Calculated properties

Crystal	Space group	System	Method	Remark	Result
AuPdNiTa	F222	-	GGA-PBEsol	-	compression modulus 231 GPa
CuCo4Nb	F-43m	-	MS1	doubtful: the cells may be in different spin or electronic states, so their differences needn't come from the stated change	DOS within ~0.4 eV of EF 0.708 states/eV per atom; spin polarization near the Fermi level -13.93 %; largest on-site spin moment 0.898 Bohr magnetons
AlTi2N	P6_3/mmc	-	r²SCAN	-	DOS within ~0.4 eV of EF 0.429 states/eV per atom
Cu3Ag4	R-3m	-	GGA-PBEsol	-	DOS within ~0.4 eV of EF 0.279 states/eV per atom
Cd8S5SeTe2	Pmm2	Mn substituting for Cd (site 1 of 6), 1 in 16	HSE	doubtful: it includes the strain energy of another functional's geometry	ΔE_sub -0.54 eV
WTi2Ge2 (100)	P4/mbm	13.2 Å film	r2SCAN+SOC	doubtful: it includes the strain energy of another functional's geometry	surface energy γ 2.34 J m⁻²
AgAuZr2	P4/mmm	-	PET-OMat-S (machine-learned potential)	-	average volume per atom 19.9 A^3/atom
Ni5GeSi	P4/mmm	In(Ge), 1 in 4	r²SCAN	-	ΔE_sub 0.89 eV
V6WGe	Pm-3	-	TM	-	DOS within ~0.4 eV of EF 0.921 states/eV per atom
BiZrSc	I4/mmm	Hf(Zr), 1 in 10	BEEF-vdW	doubtful: it includes the strain energy of another functional's geometry	ΔE_sub 0.32 eV
Hg3BeTe4	Amm2	Au(Hg) (site 2 of 2), 1 in 12	r2SCAN+D4	-	ΔE_sub 0.62 eV
GeS2	P4_2/nmc	Re(Ge), 1 in 8	optB88-vdW	doubtful: the moment doesn't fit the electron count, so bands are partly filled on this k-mesh	net spin magnetic moment per cell 0.702 Bohr magnetons; largest on-site spin moment 0.334 Bohr magnetons
cuprite Cu2O	-	Mo(Cu), 1 in 32	r2SCAN+rVV10	-	net spin magnetic moment per cell 5 Bohr magnetons; largest on-site spin moment 2.332 Bohr magnetons
AlNiIrZr	F-43m	-	BEEF-vdW	-	DOS within ~0.2 eV of EF 0.669 states/eV per atom; mean Fermi velocity ⟨vF⟩ 3.864 10⁵ m/s
Ruddlesden–Popper Sr3Ti2O7	I4/mmm	Bi substituting for Sr (12-fold site), 1 in 6	GGA-PBEsol	doubtful: the moment doesn't fit the electron count, so bands are partly filled on this k-mesh	net spin magnetic moment per cell 0.697 Bohr magnetons; largest on-site spin moment 0.153 Bohr magnetons
RhCoCa3O6	R-3c	neutral Ca(Co), 44-atom cell	GGA-PBEsol	doubtful: the run may have ended in a false, metastable or unconverged electronic or spin state	DOS within ~0.4 eV of EF 0.458 states/eV per atom; spin polarization near the Fermi level -40.01 %
AuMg3	P6_3cm	Cu(Au), 1 in 6	GGA-PBEsol	-	ΔE_sub 1.51 eV
Pb4Cd2Te5Se	C2/m	-	HSE	-	hole effective mass mh* harmonically averaged over directions 0.193 m₀
KSrCaBiO5	Imm2	-	MACE-MPA-0 (machine-learned potential)	-	ΔEf -2.06 eV/atom
UHg2	P6/mmm	(11-20) surface, 12.7 Å film	HSE	-	E_vac − EF 4.19 eV
Ga3In3N4As2	Cm	neutral Ga(In) (next to 1 N), 36-atom cell, from the pure elements	GGA-PBEsol	-	formation energy E_f -0.99 eV
GaIn6AsP2Sb4	Cm	-	BEEF-vdW	doubtful: it includes the strain energy of another functional's geometry	ΔEf -0.11 eV/atom
CrB-type NbB (100)	Cmcm	6.6 Å film	r²SCAN	-	average nearest-neighbor distance ⟨dNN⟩ 2.062 Å; separation of the film's two opposite outermost atomic planes 4.827 Å; shortest nearest-neighbor distance 1.770 Å
Hf5S7Se3	Cm	-	r2SCAN+D3(BJ)	-	calculated band-gap energy 1.15 eV